Computed values

| Crystal | Symmetry | Functional | Remark | Result |
|---|---|---|---|---|
| Zn3Cd2S2Se3 | R3m | r2SCAN+D4 | doubtful | relative permittivity ε_r (electronic contribution, averaged over directions) 6.115; n_avg (long-wavelength limit, mean over directions) 2.473 |
| Ag6TaNbS8 | P-4m2 | r2SCAN | - | relative permittivity ε_r (electronic contribution, averaged over directions) 4.535; n_avg (long-wavelength limit, mean over directions) 2.130 |
| Cd7S6Se | R3m | PBEsol | doubtful | relative permittivity ε_r (electronic contribution, averaged over directions) 6.699; mean phonon thermal conductivity κ_ph at a temperature of 300 K 7.908 W/(m·K); lattice contribution to the thermal conductivity normal to the c axis at 300 K 8.109 W/(m·K); lattice contribution to the c-axis thermal conductivity at 300 K 7.507 W/(m·K); mean phonon thermal conductivity κ_ph at 300 K, excluding phonon-isotope scattering 8.174 W/(m·K); n_avg (long-wavelength limit, mean over directions) 2.588 |
| Bi2S2Se | Immm | r2SCAN+D4 | doubtful | relative permittivity ε_r (electronic contribution, averaged over directions) 14.46; n_avg (long-wavelength limit, mean over directions) 3.803 |